Computed values

tetragonal Ti₃MoRh₂ (No. 123); DFT-r2SCAN; closest Ti–Rh contact distance 2.66 Å; closest Ti–Mo contact distance 2.67 Å